First-principles data

HISS run on Sc2Au2CuAg (space group I4/mmm, No. 139) finished: density of states within about 0.4 eV of the Fermi level = 0.270 states/eV per atom
TM run on MgHgSe2 (space group I-42d, No. 122), uniaxial strain ε = +2% along [001] finished: energy relative to the unstrained cell = 0.745 meV/atom, uniaxial stress, positive in tension = 0.453 GPa
PBEsol+SOC run on VCo3Al2 (space group P4/mmm, No. 123), uniaxial strain ε = +2.4% along [001] finished: magnetic moment = 0.3 μB/atom
HSE06 run on Mg2In2O5 (space group R3m, No. 160) finished: formation energy = -2.0 eV/atom
r2SCAN+rVV10 run on NiWO4 (space group P2/c, No. 13), +1.5% biaxial strain parallel to (010) (remark: not the ground state) finished: magnetic moment = 0.3 μB/atom
SOGGA run on MgGa2Se4 (space group P-42m) finished: bulk modulus = 41 GPa
HSE06 run on RbCdCl2Br (space group P4/mmm, No. 123) finished: lattice constant a = 5.239 Å, lattice constant c = 5.543 Å, density = 3.805 g/cm³, mean distance to the nearest neighbour = 2.867 Å, mean distance from Rb to its 12 nearest neighbours = 3.777 Å
r2SCAN+D3(BJ) run on NbBSe (space group R-3m, No. 166) finished: density of states within about 0.2 eV of the Fermi level = 0.206 states/eV per atom
LDA (VWN) run on NbAlCo4 (space group F-43m) finished: magnetic moment = 0.0 μB/atom
PBEsol run on SrCaO4 (space group C2) finished: transverse speed of sound in a polycrystal = 3.190 km/s, elastic Debye temperature = 443.7 K
MACE-MPA-0 (machine-learned potential) run on Hf4InB2P (space group P-6m2, No. 187) finished: bulk modulus = 124 GPa
SevenNet-l3i5 (machine-learned potential) run on ScVB4 (space group Immm, No. 71) finished: shear modulus (Hill average) = 157.8 GPa, Young's modulus (Hill average) = 384.7 GPa, Poisson's ratio (Hill average) = 0.219, longitudinal speed of sound in a polycrystal = 10.01 km/s, transverse speed of sound in a polycrystal = 6.002 km/s, elastic Debye temperature = 957.8 K
r²SCAN run on Mn2RhB2 (space group Cmmm, No. 65), strained +3% in shear between [010] and [001] finished: density of states within about 0.2 eV of the Fermi level = 0.370 states/eV per atom, spin polarisation near the Fermi level = 23.54 %, largest spin moment on one atom = 3.088 μB, energy relative to the unstrained cell = 4.493 meV/atom, shear stress = 4.789 GPa
PBEsol run on SrRhAs (space group P63/mmc, No. 194) finished: volume = 23 Å³/atom
LDA run on Ba4SrO5 (space group I4/m, No. 87) (remark: doubtful) finished: electron effective mass = 0.51 m_e
PET-OMAD-S (machine-learned potential) run on InAl3P2Sb2 (space group R3m, No. 160) finished: volume = 26 Å³/atom
r²SCAN run on CuAl5 (space group P-3m1, No. 164) finished: resistivity times mean free path, ρλ (along c) = 9.009 10⁻¹⁶ Ω m²
r²SCAN run on Ba2HfZrO6 (space group Fm-3m) finished: lowest optical phonon at the zone centre (negative if imaginary) = 53.94 cm⁻¹
PET-OMat-S (machine-learned potential) run on BNbO4 (space group I-4) finished: lowest optical phonon at the zone centre (negative if imaginary) = 40.71 cm⁻¹
PBEsol run on Cs4Ca2MgZnAs4 (space group I-42m, No. 121) finished: shear modulus (Hill average) = 13.48 GPa, Young's modulus (Hill average) = 33.64 GPa, highest zone-centre vibration of the computed cell = 265.6 cm⁻¹, energy of mixing from Cs2CaMgAs2 and Cs2CaZnAs2 in the P-4m2 structure = 3.193 meV/atom, Poisson's ratio (Hill average) = 0.248, longitudinal speed of sound in a polycrystal = 3.039 km/s
r2SCAN+D3(BJ) run on Mg5InZn (space group P4/mmm, No. 123) finished: volume = 22 Å³/atom
r²SCAN run on BeCdGeS3O (space group P1, No. 1) finished: highest zone-centre vibration of the computed cell = 802.2 cm⁻¹, energy of mixing from BeCdGeO4 and BeCdGeS4 in the I-4 structure = 39.33 meV/atom
r2SCAN+SOC run on TiNbGe4 (space group F222, No. 22) finished: formation energy = -0.4 eV/atom
HSE06 run on SnBi4Se7 (space group P-3m1, No. 164) finished: calculated smallest direct gap = 0.732 eV
PBEsol run on AlInGaBAs4 (space group Pm) finished: calculated band gap = 0.2 eV
PBEsol run on β-Sn finished: density = 7.326 g/cm³, mean distance to the nearest neighbour = 3.011 Å, mean distance from Sn to its 6 nearest neighbours = 3.071 Å [experimental value: density = 7.2984 g/cm³ (293 K)]
HSE06 run on Au3Sn6BiSb2 (space group C2/m, No. 12) finished: density of states within about 0.4 eV of the Fermi level = 0.398 states/eV per atom, energy of mixing from AuSn2Sb and AuSn2Bi in the R-3m structure = 0.492 meV/atom
G0W0+BSE run on K2ScO6Cl (space group Fm-3m, No. 225) finished: binding energy of the lowest direct exciton = 0.649 eV, refractive index at 589 nm with excitons = 2.029
PBEsol run on Ca3Nb2O8 (space group R-3m, No. 166) (remark: doubtful: the cell is unstable against strain in DFT) finished: elastic constant C11 = 109.0 GPa, elastic constant C12 = 62.41 GPa, elastic constant C13 = 82.94 GPa, elastic constant C33 = 254.6 GPa, elastic constant C44 = -114.7 GPa
r²SCAN run on Mg2NiN2 (space group C2/m, No. 12), -1.5% biaxial strain parallel to (001) finished: density of states within about 0.2 eV of the Fermi level = 0.140 states/eV per atom, energy relative to the unstrained cell = 4.432 meV/atom, mean in-plane stress, positive in tension = -4.016 GPa
HSE06 run on Au2ZrAl (space group P4/mmm, No. 123) finished: volume = 18 Å³/atom
r²SCAN run on MgCdZn4Se4STe (space group P1, No. 1) finished: electron effective mass = 0.15 m_e